According to r²SCAN + SOC, conduction-band electrons in tetragonal BiOI has a highest power factor over relaxation time (300 K) of 6.0 ×10¹⁰ W/(m K² s), a highest power factor over relaxation time (600 K) of 11 ×10¹⁰ W/(m K² s) and a highest power factor over relaxation time (900 K) of 20 ×10¹⁰ W/(m K² s).

According to HSE06 + SOC, valence-band holes in ScGaS3 (space group Pnma) has a highest power factor over relaxation time (300 K) of 12 ×10¹⁰ W/(m K² s), a highest power factor over relaxation time (600 K) of 27 ×10¹⁰ W/(m K² s) and a highest power factor over relaxation time (900 K) of 40 ×10¹⁰ W/(m K² s).